DFT results

At the transition-state theory on r2SCAN+rVV10 level, the reaction O-H* + Hf(NMe2)4 → O-Hf(NMe2)3* + HNMe2 (Hf(NMe2)4 = tetrakis(dimethylamido)hafnium) at a full inhibitor layer of 2,2,6,6-tetramethyl-3,5-heptanedione (enol) (bound by Hthd + OH* → C11H19O2* + H2O; 1.4 per nm²), less one molecule per cell, on amorphous SiO2 with 4.1 OH/nm² (1.45 nm² slab cell, gas phase at 10 Pa) (remark: not checked against measurements; one patch of a glass that a learned potential made; other bonds change too; the slab has a lower form; with estimated vibrations) shows an Arrhenius activation energy of the gaseous product's desorption step, 250 °C of 1.83 eV, a log10 of the prefactor of desorption of the gaseous product in s⁻¹ at 250 °C of 16.8 and a log10 k in s⁻¹ for the product desorption step at 250 °C of -0.8.